Task: estimate the harmonic transition-state theory on rev-vdW-DF2 result for the transfer of one hydrogen atom from HCOOH* to the surface, leaving COOH*, on Ru(0001) initially covered with 1.3 EtCp groups/nm² (1.59 nm² cell) (remark: this method missed its lab check on clean surfaces' barriers).
Answer: log10 of the forward rate constant in s⁻¹ at 200 °C 11.6, log10 of the forward rate constant in s⁻¹ at 300 °C 11.7, log10 of the forward rate constant in s⁻¹ at 400 °C 11.8 and log10 kb (s⁻¹ per site, unit coverages) at 300 °C 3.5

Task: estimate the harmonic transition-state theory on optB88-vdW//rev-vdW-DF2 result for the reaction NH2N* → NH2* + N* on Mo(111) (remark: the same calculation in rev-vdW-DF2 missed its lab check on barriers).
Answer: log10 of the forward rate constant in s⁻¹ at 200 °C 11.1, log10 of the forward rate constant in s⁻¹ at 300 °C 11.5 and log10 of the forward rate constant in s⁻¹ at 400 °C 11.8